First-principles data

stepped silicon (001)-(2×1) surface, rebonded SB edge structure, all other surface sites capped by H, reaction SiHCl3(g) → SiHCl2* + Cl* (dissociative adsorption) at two neighbouring rebonded atoms at a step's foot (bare Ge and bare Ge), surface cell area 4.73 nm² | r2SCAN+rVV10 | TS distance between the Si and Ge atoms that become bonded 2.86 Å | TS distance between the Cl and Ge atoms that become bonded 2.78 Å | TS bond length of the Si–Cl bond that is cleaved 2.13 Å | lower bound on the size of the imaginary frequency along the reaction coordinate at the TS 77 cm^-1